compound  system  method  remark  infrared intensity (per cell, field normal to the surface) [km/mol]
a-SiO2 (4.1 OH/nm²)  band of the O-H stretch of weakly hydrogen-bonded OH bonded to Hf and Si (one mode per cell) at the reacting site after the step (O)2HfCl2* + H2O → (O)2HfCl(OH)* + HCl (earlier: HfCl4 binds at O-H and loses Cl as HCl, then the grafted group loses Cl as HCl to another O-H), 1.5 nm² surface cell  rev-vdW-DF2  not checked against measurements; one small patch, and a learned potential made the glass; the product may have lower forms  34
H-terminated Si(111) (one H per surface Si atom)  band of the skeletal bend at Mo bonded to Cl, two O and Si (mixed with the motion of the slab's own bonds; one mode per cell) at the reacting site after the step Si-H* + MoO2Cl2 → Si-MoO2Cl* + HCl, 1.2 nm² surface cell  DFT-PBEsol  not checked against measurements; the product may have lower forms; less sure, as it couples to atoms that were held  0.2
β-Si3N4(0001) functionalized with NH2 at 6.0/nm² and NH at 6.0/nm²  band of the Si-N stretch of NH2 bonded to Si (the higher in wavenumber of 2 such; 2 modes per cell) at the reacting site after the step N-H* + Hf(NEtMe)4 → N-Hf(NEtMe)3* + HNEtMe, 1.5 nm² surface cell  rev-vdW-DF2  not checked against measurements; the product may have lower forms  11
a-InGaZnO4 (6.9 OH/nm²)  band of the O-H stretch of weakly hydrogen-bonded OH bonded to two Zn (one mode per cell) at the reacting site before the step O-H* + O-SiH3* → (O)2SiH2* + H2 (earlier: SiH3(NiPr2) binds at O-H and loses NiPr2 as HNiPr2), 1.2 nm² surface cell  r2SCAN+rVV10  not checked against measurements; one small patch, and a learned potential made the glass  19
uncovered (111) face of gold  band of the symmetric C-H stretch of CH3 bonded to Si (3 modes per cell) at the reacting site after the step SiMe3(NMe2) → SiMe3* + NMe2*, 1.2 nm² surface cell  r2SCAN+rVV10  not checked against measurements; the real surface's full reconstruction is left out; the product may have lower forms  24
a-Al2O3 (7.2 OH/nm²)  band of the bend of OH bonded to three Al (the higher in wavenumber of 2 such; one mode per cell) at the reacting site before the step O-H* + HfCl4 → O-HfCl3* + HCl, 1.1 nm² surface cell  r2SCAN+rVV10  not checked against measurements; one small patch, and a learned potential made the glass; other bonds also changed, which the equation doesn't show  0.0
hydroxylated (-111) face of monoclinic-phase HfO2 with singly coordinated OH at 2.3 nm⁻² and bridging OH at 2.3 nm⁻²  band of the antisymmetric deformation of CH3 bonded to Al and Hf (the higher in wavenumber of 2 such; one mode per cell) at the reacting site after the step O-H* + AlMe3 → O-AlMe2* + CH4, 1.3 nm² surface cell  DFT-PBEsol  not checked against measurements; the product may have lower forms  0.0
uncovered (110) face of molybdenum  band of the antisymmetric N-C stretch of CH3 bonded to N (mixed with the rock of CH3 bonded to N; one mode per cell) at the reacting site before the step NMe2* + H* → HNMe2 (earlier: HNMe2 dissociates at a bond to H), 1.1 nm² surface cell  rev-vdW-DF2  not checked against measurements  0.0
uncovered (0001) face of ruthenium  band of the symmetric Ru-Si stretch of SiH bonded to three Ru (one mode per cell) at the reacting site before the step SiH3* → SiH2* + H* (earlier: SiH4 dissociates at its bond to H), 1.0 nm² surface cell  DFT-PBEsol  not checked against measurements; other bonds also changed, which the equation doesn't show  3.6
uncovered (111) face of iridium  band of the skeletal bend at N bonded to two C and two Ir (mixed with the skeletal bend at Ir bonded to 9 Ir and N; the 3rd highest in wavenumber of 3 such; one mode per cell) at the reacting site after the step Ti(NMe2)4 → Ti(NMe2)3* + NMe2*, 1.0 nm² surface cell  r2SCAN+rVV10  not checked against measurements; the product may have lower forms  0.1
uncovered (0001) face of cobalt  band of the bend of CH bonded to two C and two Co (mixed with the bend of NH bonded to C and two Co; bend of CH bonded to two C; the higher in wavenumber of 2 such; one mode per cell) at the reacting site after the step aniline → NHPh* + H* (aniline dissociates at a bond to H), 0.8 nm² surface cell  r2SCAN+rVV10  not checked against measurements; the product may have lower forms  0.1
adsorbate-free MgO(100)  band of the Si-C stretch of CH3 bonded to Mg and Si (mixed with the symmetric Si-C stretch of CH3 bonded to Si; one mode per cell) at the reacting site after the step SiMe3(NMe2) → SiMe3* + NMe2*, 1.4 nm² surface cell  r2SCAN+rVV10  not checked against measurements; the product may have lower forms  4.0
AlN(10-10) slab with a single H adsorbed on every top-layer N and a single NH2 on every top-layer Al  band of the scissor of NH2 bonded to Al and Hf (one mode per cell) at the reacting site before the step N-H* + N-Hf(NH2)3* → (N)2Hf(NH2)2* + NH3 (earlier: HfCl4 binds at N-H and loses Cl as HCl, then NH3 replaces the grafted group's Cl with NH2, releasing HCl (three times)), 0.9 nm² surface cell  r2SCAN+rVV10  not checked against measurements  0.0
Si0.5Ge0.5(100) with each dimer bearing OH at its Si end and H at its Ge end, on alternating sides from dimer to dimer along the row  band of the Si-O stretch of OH bonded to Si (2 modes per cell) at the reacting site after the step O-H* + MoO2Cl2 → O-MoO2Cl* + HCl, 1.2 nm² surface cell  rev-vdW-DF2  not checked against measurements; one random arrangement of the alloy; the product may have lower forms  36